Calculated properties

Si vacancy with added 3 H near the interface of SiO2 on the polar faces of 4H-SiC, 3.2 Å deep in 4H-SiC, interface 1, Si-face (0001) 4H-SiC/SiO2 by r²SCAN (remark: one site in one model; the defect moves or rebonds away from this site; not checked against measurements) -> −ΔE for the capture of 3 free H atoms, with q = 0 before and after capture 12.41 eV, binding energy (positive if bound) relative to 3 free H atoms (Fermi level at the VBM of 4H-SiC) 10.03 eV
indium vacancy with 3 incorporated hydrogen atoms near the interface of amorphous Al2O3 on amorphous In3GaZn2O8, distance from interface 1 into the amorphous In3GaZn2O8: 2.3 Å by r²SCAN (remark: one site in one model; includes a wider rearrangement of the stack; not checked against measurements) -> −ΔE for the capture of 3 free H atoms, with q = +2 before and after capture 13.52 eV, E_bind(3 H) referenced to free atoms, positive for binding, at EF = EV of a-In3GaZn2O8 13.52 eV, energy released on binding 3 free H atoms, for EF = E_CBM of amorphous In3GaZn2O8 12.61 eV
a Si vacancy with added 3 H near the interface of SiO2 on Si(001) (model 3), 3.4 Å into the Si from interface 1 by HISS (remark: one site in one model; includes a wider rearrangement of the stack; not checked against measurements) -> −ΔE for the capture of 3 free H atoms, with q = -1 before and after capture 9.16 eV, binding energy (positive if bound) relative to 3 free H atoms (Fermi level at the CBM of Si) 9.16 eV
a Ga vacancy with added 3 H near the interface of amorphous Al2O3 on amorphous InGaZnO4, 0.4 Å into the amorphous InGaZnO4 from interface 1 by HSE (remark: one site in one model; includes a wider rearrangement of the stack; not checked against measurements) -> −ΔE for the capture of 3 free H atoms, with q = +2 before and after capture 12.60 eV, −ΔE for the capture of 3 free H atoms, with q = +1 before and after capture 11.65 eV, −ΔE for the capture of 3 free H atoms, with q = 0 before and after capture 13.49 eV, E_bind(3 H) referenced to free atoms, positive for binding, at EF = midgap of a-InGaZnO4 12.46 eV
Ga vacancy containing 3 extra H near the interface of an amorphous Al2O3 film on amorphous InGa3Zn2O8, distance from interface 1 into the amorphous InGa3Zn2O8: 2.2 Å by HSE (remark: one site in one model; the defect moves or rebonds away from this site; not checked against measurements) -> energy released on binding 3 free H atoms, for EF = E_CBM of amorphous InGa3Zn2O8 9.73 eV
a Ga vacancy with added 3 H near the interface of amorphous HfO2 on amorphous InGa3Zn2O8, 3.0 Å into the amorphous InGa3Zn2O8 from interface 1 by HISS (remark: one site in one model; includes a wider rearrangement of the stack; not checked against measurements) -> −ΔE for the capture of 3 free H atoms, with q = 0 before and after capture 12.42 eV, E_bind(3 H) referenced to free atoms, positive for binding, at EF = midgap of a-InGa3Zn2O8 13.03 eV, energy released on binding 3 free H atoms, for EF = E_CBM of amorphous InGa3Zn2O8 9.03 eV